Simulation summary

Formula & Space group & Case & Functional & Remark & Result \\
\hline
ordered CuIn$_{0.5}$Ga$_{0.5}$SeTe & C2 & ε$_{biax}$ = +3% in the (001) plane, all other strains zero & DFT (PBEsol) & - & computed energy band gap 0.0 eV \\
SrPbMgO$_{2}$ICl & Cm & - & hybrid DFT (HSE06) & - & computed min. direct gap 4.043 eV \\
BaPdCdGa & R3m & lattice parameters set to BaPdInGa values & DFT (PBEsol) & without LO-TO splitting & highest-frequency Γ mode without LO–TO splitting 180 1/cm \\
CsK$_{2}$RbAu$_{2}$P$_{2}$ & Pm, No. 6 & - & DFT (r2SCAN) & - & V/N 31 Å^3/atom \\